Compound & Space group & System & measured & Theory & Remark & Result \\
\hline
A-lanthanum oxide & - & interstitial Ru (Ru_i) & - & G0W0@r2SCAN + r2SCAN relaxation energies & a lower state may be missing; less sure for a partly filled d or f shell; r2SCAN misplaces the host's 4f levels; an unsure finite-size correction; a charge may not be stable; the host's gap may be too narrow; not converged with the cell's size; not checked against measurements & (4+/3+) thermodynamic transition level above the valence band edge 1.20 eV \\
CuAu-I ordered In0.5Ga0.5As & #115 & Ga antisite on the As site (GaAs), an ordered alloy, in its lowest form at each charge & - & DD-r2SCAN & not checked against measurements & (0/-) thermodynamic transition level above the valence band edge 0.50 eV; pressure derivative of the (0/-1) level position above the valence-band maximum 12 meV/GPa; pressure coefficient of the depth of the (0/-1) charge transition level below the conduction band edge 87 meV/GPa \\
anatase TiO2 & I41/amd & N on O's site next to N on O's site, in its lowest form at each charge & - & DD-r2SCAN & its two charges lie on unlike sites or axes; not checked against measurements & (4+/2+) thermodynamic transition level above the valence band edge 2.60 eV; pressure derivative of the (+4/+2) level position above the valence-band maximum -17 meV/GPa; pressure coefficient of the depth of the (+4/+2) charge transition level below the conduction band edge 15 meV/GPa \\
zinc-blende ZnSe & F-43m & interstitial P & - & G0W0@r2SCAN + r2SCAN relaxation energies & a lower state may be missing; a charge may not be stable; an unsure finite-size correction; the host's gap may be too narrow; not converged with the cell's size; not checked against measurements & (3+/2+) thermodynamic transition level above the valence band edge 0.39 eV \\
monoclinic hafnium oxide & #14 & Ir atom occupying a Hf lattice site (IrHf), in its lowest form at each charge & - & DD-r2SCAN & not checked against measurements & (0/-) thermodynamic transition level above the valence band edge 3.06 eV; pressure derivative of the (0/-1) level position above the valence-band maximum 20 meV/GPa; pressure coefficient of the depth of the (0/-1) charge transition level below the conduction band edge -12 meV/GPa \\
1T-SnS2 (monolayer, free-standing), defect: V_Sn & - & - & - & rev-vdW-DF2 & the same atoms are lower as another defect; one charge is never the lowest in HSE06 (negative U); such values missed their lab check & (2+/+) thermodynamic transition level above the valence band edge 0.05 eV; (2+/+) thermodynamic transition level below the conduction band edge 1.43 eV; vacuum-aligned ε(+2/+1) -6.89 eV; (+/0) thermodynamic transition level above the valence band edge 0.28 eV; (+/0) thermodynamic transition level below the conduction band edge 1.21 eV; vacuum-aligned ε(+1/0) -6.67 eV \\
N occupying the oxygen site in a-Ga2O3 & - & at an O site originally bonded to Ga at 1.83 Å, Ga at 1.91 Å, Ga at 1.92 Å & - & r2SCAN & a learned potential made the glass; not checked against measurements, and a related check on crystals missed; one site in one model & (+/-) thermodynamic transition level above the valence band edge 0.78 eV \\
2H-molybdenum disulfide & #194 & Na atom occupying a Mo lattice site (NaMo) & - & r2SCAN+rVV10 with HSE06 band edges & a lower state may be missing & (-/2-) thermodynamic transition level above the valence band edge 0.94 eV; (-/2-) thermodynamic transition level below the conduction band edge 0.54 eV \\
cubic scandium oxide & #206 & W atom occupying a Sc lattice site (WSc), on the 8a site with 6 O neighbours at a mean 2.12 Å & - & r2SCAN with HSE06 band edges & spin-orbit coupling matters here, and is left out; less sure for a partly filled d or f shell; the host's gap may be too narrow & (0/-) thermodynamic transition level above the valence band edge 5.19 eV; (0/-) thermodynamic transition level below the conduction band edge 0.50 eV \\
tantalum atom replacing tungsten next to a missing selenium atom in a free-standing 2H-WSe2 monolayer & - & - & - & HSE06 & depends on the cell's size; the carrier is lower when delocalised; such values missed their lab check & (+/0) thermodynamic transition level above the valence band edge -0.27 eV; (+/0) thermodynamic transition level below the conduction band edge 2.35 eV; vacuum-aligned ε(+1/0) -5.75 eV \\
alpha-quartz SiO2 & P3221 & interstitial Si, net spin 0 μB at charge +4 and 1 μB at charge +3, in a metastable form at charge +4 & - & HSE06 & one charge is never the lowest (negative U); an unsure charge correction & (4+/3+) thermodynamic transition level above the valence band edge 1.36 eV; (4+/3+) thermodynamic transition level below the conduction band edge 6.46 eV \\
monoclinic zirconia & #14 & H–C defect pair (H_i–C_O), in its lowest form at each charge & - & DD-r2SCAN & not checked against measurements & (3+/+) thermodynamic transition level above the valence band edge 3.00 eV; pressure derivative of the (+3/+1) level position above the valence-band maximum -31 meV/GPa; pressure coefficient of the depth of the (+3/+1) charge transition level below the conduction band edge 33 meV/GPa \\
fluorine ad-atom on a free-standing GaSe sheet one layer thick & - & - & - & rev-vdW-DF2 & the same atoms are lower as another defect; such values missed their lab check & (+/0) thermodynamic transition level above the valence band edge 0.46 eV; (+/0) thermodynamic transition level below the conduction band edge 1.41 eV; vacuum-aligned ε(+1/0) -5.56 eV \\
aluminum nitride & - & H–Zr defect pair (H_i–Zr_Al), in its lowest form at each charge & - & r2SCAN & not checked against measurements & (0/-) thermodynamic transition level above the valence band edge 4.57 eV; pressure derivative of the (0/-1) level position above the valence-band maximum 11 meV/GPa; pressure coefficient of the depth of the (0/-1) charge transition level below the conduction band edge 31 meV/GPa \\
zinc oxide & - & interstitial Li (Li_i) & ZnO (P63mc): defect level below the conduction band = 0.05 eV (for Li, donor, interstitial) & HSE06 + a hydrogenic model with r2SCAN's band mass & a lower state may be missing; the host's gap may be too narrow; this method missed its lab check & (+/0) thermodynamic transition level above the valence band edge 2.51 eV; (+/0) thermodynamic transition level below the conduction band edge 0.03 eV \\
wurtzite beryllium oxide & #186 & B atom occupying an O lattice site (BO) & - & r2SCAN with HSE06 band edges + a polaron self-interaction correction & an unsure finite-size correction; may be too deep; a charge may not be stable; the host's gap may be too narrow & (2-/3-) thermodynamic transition level above the valence band edge 7.59 eV; (2-/3-) thermodynamic transition level below the conduction band edge 1.98 eV \\
substitutional point defect Ti_N in an unsupported h-BN monolayer & - & - & - & r2SCAN+rVV10 + SOC & the same atoms are lower as another defect; such values missed their lab check & (2+/+) thermodynamic transition level above the valence band edge -1.12 eV; vacuum-aligned ε(+2/+1) -7.16 eV; (+/0) thermodynamic transition level above the valence band edge 1.33 eV; vacuum-aligned ε(+1/0) -4.71 eV; (0/-) thermodynamic transition level above the valence band edge 3.82 eV; vacuum-aligned ε(0/-1) -2.22 eV \\
tungstenite (tungsten disulfide) & #194 & As atom occupying a W lattice site (AsW) & - & DD-RSH-CAM & this method missed its lab check & (0/-) thermodynamic transition level above the valence band edge 0.38 eV; (0/-) thermodynamic transition level below the conduction band edge 1.24 eV \\
β-silicon nitride & - & Mg atom occupying a Si lattice site (MgSi), net spin 1 μB at charge -1 and 0 μB at charge -2 & - & r2SCAN & this method missed its lab check & (-/2-) thermodynamic transition level above the valence band edge 0.90 eV; (-/2-) thermodynamic transition level below the conduction band edge 4.09 eV \\
magnesium oxide & - & Br atom occupying an O lattice site (BrO) & - & r2SCAN with HSE06 band edges + a hydrogenic model with r2SCAN's band mass & the host's gap may be too narrow; this method missed its lab check & (+/0) thermodynamic transition level above the valence band edge 6.49 eV; (+/0) thermodynamic transition level below the conduction band edge 0.05 eV \\
V_Hf center (V = vanadium) in free-standing monolayer HfS2 (1T polytype) & - & - & - & r2SCAN+rVV10 & one charge is never the lowest in HSE06 (negative U); such values missed their lab check & (+/0) thermodynamic transition level above the valence band edge 0.02 eV; (+/0) thermodynamic transition level below the conduction band edge 1.61 eV; vacuum-aligned ε(+1/0) -6.69 eV \\
an extra Ru atom in hydrogenated amorphous silicon carbonitride (SiCN:H) with 39% H & - & mean over cells' lowest sites & - & PBEsol on r2SCAN geometries & not checked against measurements; the glass is a bond-switching model & (2+/+) thermodynamic transition level above the valence band edge 0.56 eV; (+/0) thermodynamic transition level above the valence band edge 0.62 eV \\
N adatom defect in free-standing monolayer MoSe2 (2H phase) & - & - & - & dielectric-dependent range-separated hybrid r2SCAN & the same atoms are lower as another defect; such values missed their lab check & (+/0) thermodynamic transition level above the valence band edge 0.40 eV; (+/0) thermodynamic transition level below the conduction band edge 2.04 eV; vacuum-aligned ε(+1/0) -5.59 eV; (0/-) thermodynamic transition level above the valence band edge 1.72 eV; (0/-) thermodynamic transition level below the conduction band edge 0.72 eV; vacuum-aligned ε(0/-1) -4.27 eV \\
fluorite calcium fluoride & - & Sc atom occupying a Ca lattice site (ScCa) & - & HSE06 & less sure for a partly filled d or f shell; a charge may not be stable; the host's gap may be too narrow; this method missed its lab check & (0/2-) thermodynamic transition level above the valence band edge 9.39 eV; (0/2-) thermodynamic transition level below the conduction band edge 0.06 eV \\